## lanthanum copper oxysulfide (LaCuOS) (No. 129), temperature: 300, carriers: holes, doping: 19
AMSET in r²SCAN with spin-orbit coupling results
mobility of holes at 300 K by AMSET: 10 cm²/(V s)
Seebeck coefficient with 10¹⁹ holes per cm³ at 300 K by AMSET: 374 μV/K
peak power factor with holes at 300 K by AMSET: 21.2 μW/(cm K²)
experimental value: hole mobility 0.5 cm²/(V s) (ZrCuSiAs type)